DFT results

| Crystal | System | Functional | Remark | Bulk-to-free-surface segregation energy of an interstitial solute, bulk RuAl to RuAl fracture surface (negative ⇒ segregation favoured) [eV] |
|---|---|---|---|---|
| interstitial carbon at the coincidence boundary between RuAl(110) and the N-terminated TiN(111) surface | 1.64 nm² of interface per solute atom, surface cell ratio 13:21, relative rotation 11.3°, residual TiN strain 1.7% / -1.2% | r2SCAN meta-GGA | not checked against measurements; an idealized interface, with no sites tried inside the TiN; the host has moments that may be an artifact | -1.04 |